Relaxed structures from a DFT study of the aqueous oxidation of the Si-Ge bond of SiH2(GeH3)-GeH3 (a cluster model of SiGe) by HO2⁻; 4 further explicit waters, multistep oxidation

They can include metastable forms and fragments. Learned potentials proposed many of the starting structures.

The reactants' complex (2 Ge, 17 H, 6 O and 1 Si atoms, charge -1, singlet), relaxed in B3LYP-D4 in a continuum of water:
26
pbc="F F F"
Ge -1.285 1.112 1.758
Si -2.611 -0.374 0.437
Ge -1.686 -2.559 0.135
O 1.886 -1.402 -1.415
O 1.261 -0.37 -0.589
O 1.61 -1.322 1.848
O 1.249 3.303 -1.481
O -0.139 1.01 -2.307
O 3.056 1.52 -0.267
H -2.098 2.393 2.054
H -0.93 0.457 3.108
H 0.016 1.525 1.051
H -2.85 0.237 -0.902
H -3.939 -0.517 1.096
H -0.933 -3.03 1.396
H -2.814 -3.577 -0.146
H -0.713 -2.609 -1.06
H 1.192 -2.083 -1.458
H 1.442 -0.961 0.924
H 0.84 -1.877 2.035
H 0.66 2.589 -1.815
H 1.943 2.798 -1.001
H 0.353 0.444 -1.624
H -1.079 0.923 -2.089
H 3.174 1.611 0.69
H 2.396 0.761 -0.377

The products' complex (2 Ge, 17 H, 6 O and 1 Si atoms, charge -1, singlet), relaxed in B3LYP-D4 in a continuum of water:
26
pbc="F F F"
Ge 1.681 0.594 2.983
Si 1.243 1.821 0.965
Ge 1.753 -2.052 -0.849
O 0.124 1.093 0.057
O 0.863 -0.717 -1.7
O -3.226 -0.178 -0.891
O -1.417 -0.755 1.156
O -1.877 2.25 -1.19
O -1.568 -1.481 -2.781
H 2.036 -0.885 2.701
H 2.865 1.185 3.791
H 0.466 0.574 3.943
H 2.555 1.964 0.257
H 0.848 3.207 1.37
H 2.191 -3 -1.974
H 0.79 -2.745 0.135
H 2.951 -1.436 -0.105
H 0.59 -0.003 -1.044
H -2.862 0.722 -1.064
H -2.69 -0.481 -0.121
H -0.96 -1.596 1.002
H -0.802 -0.06 0.771
H -1.593 2.408 -2.103
H -1.071 1.859 -0.729
H -0.686 -1.227 -2.417
H -2.206 -1.062 -2.162

An intermediate (2 Ge, 17 H, 6 O and 1 Si atoms, charge -1, singlet), relaxed in B3LYP-D4 in a continuum of water:
26
pbc="F F F"
Ge 3.639 -2.273 -0.525
Si 1.513 -0.853 -0.624
Ge 1.087 -1.246 1.715
O -0.063 0.167 -0.602
O -0.323 0.771 -1.911
O -2.391 -1.171 -0.078
O -0.292 2.298 1.022
O -2.795 3.126 0.314
O -3.019 1.117 -1.581
H 4.397 -2.35 -1.901
H 4.797 -1.826 0.438
H 3.506 -3.795 -0.161
H 0.966 -1.743 -1.689
H 2.315 0.319 -1.079
H 1.022 -2.77 1.982
H 2.283 -0.721 2.546
H -0.191 -0.631 2.343
H -1.305 0.929 -1.86
H -1.5 -0.755 -0.2
H -2.556 -1.123 0.876
H -0.26 1.969 1.933
H -0.172 1.487 0.457
H -2.715 4.014 -0.066
H -1.879 2.886 0.608
H -3.047 0.31 -1.022
H -3.016 1.864 -0.934
